Calculated properties

1. Sc₄GeTe₃ [Pm3̄m]: PBEsol ΔH_f -1.09 eV atom⁻¹
2. Sc4AuAg2Al [R-3m]: PBEsol ΔH_f -0.49 eV atom⁻¹
3. La2RhIn8 [P4/mmm]: r2SCAN ΔH_f -0.59 eV atom⁻¹
4. V₈Zn [I4/mmm]: PET-OMat-S (machine-learned potential) ΔH_f 0.01 eV atom⁻¹
5. Y₃Ru₂Sn [P4/mmm]: LDA ΔH_f -0.48 eV atom⁻¹
6. Sn₂Pb₉Si₅ [R3m]: r2SCAN ΔH_f 0.38 eV atom⁻¹
7. Ru₂CuAl₂Ga [I4/mmm]: PET-OMat-S (machine-learned potential) ΔH_f -0.46 eV atom⁻¹
8. Fe₂Ni₇ [P6̄2m]: PBEsol ΔH_f 0.00 eV atom⁻¹
9. ordered KCuS₀.₅Te₀.₅ [Amm2]: r2SCAN ΔH_f -0.76 eV atom⁻¹
10. Cd₂MnO₃ [P3̄m1]: PBEsol ΔH_f -1.11 eV atom⁻¹
11. Y₃Pd₃Al₂Cd [Amm2]: PBEsol ΔH_f -0.84 eV atom⁻¹
12. HfZrSn2O8 [Pm]: MS2 (remark: doubtful: it includes the strain energy of another functional's geometry) ΔH_f -2.72 eV atom⁻¹
13. AgCdPS₄ [I4̄]: LDA (remark: doubtful: it includes the strain energy of another functional's geometry) ΔH_f -0.37 eV atom⁻¹
14. HgCu₇ [Fm3̄m]: OFR2 ΔH_f 0.10 eV atom⁻¹
15. TaNiGe [Pnma]: LDA ΔH_f -0.52 eV atom⁻¹
16. MgZn₆Se₅Te₂ [R3m]: AM05 (remark: doubtful: it includes the strain energy of another functional's geometry) ΔH_f -0.53 eV atom⁻¹
17. Zr₂CrAg [P4/mmm]: HSE06 (remark: doubtful: it includes the strain energy of another functional's geometry) ΔH_f 0.28 eV atom⁻¹
18. Cs₂SnI₆ [Fm3̄m]: PET-MAD-S 1.6 (machine-learned potential) ΔH_f -1.24 eV atom⁻¹
19. In₄Hf₂PbO₁₂ [P1]: PBEsol ΔH_f -2.15 eV atom⁻¹
20. As2Te5 [C2/m]: vdW-DF2 (remark: doubtful: it includes the strain energy of another functional's geometry) ΔH_f 0.21 eV atom⁻¹
21. Mg₂GdPd [I4/mmm]: MACE-MPA-0 (machine-learned potential) (remark: doubtful) ΔH_f -0.27 eV atom⁻¹
22. LaRu2Ge [Cmcm]: OFR2 (remark: doubtful: it includes the strain energy of another functional's geometry) ΔH_f -0.46 eV atom⁻¹
23. La2Co2Si [R-3m]: r2SCAN ΔH_f -0.33 eV atom⁻¹
24. Ti2Mo5 [C2/m]: PET-OMAD-S (machine-learned potential) ΔH_f -0.16 eV atom⁻¹